Simulation summary

We ran r2SCAN ΔSCF on r2SCAN+rVV10 geometries on a surface Hf atom (bonded to 6 O, and to F of the adsorbate; 1.6 Å below the adsorbate-free surface's top heavy atom) beside intact adsorbed CF2 on hydroxylated monoclinic HfO2 (-111) facet with 2.3 terminal OH and 2.3 μ-OH groups per nm² (coverage 0.76 × 10¹⁴ cm⁻²) (remark: its lab check passed, but had no case like this; at best metastable, as a reacted form is lower; a bond of the surface opens; less sure for a transition metal in a compound) and found that its Hf 4f7/2 relative binding energy (substrate line set to zero) is 0.36 eV, its initial-state term of ΔE_B(Hf 4f7/2) relative to the substrate line is 0.22 eV and its final-state (screening) contribution to the Hf 4f7/2 binding energy shift from the substrate line is 0.14 eV.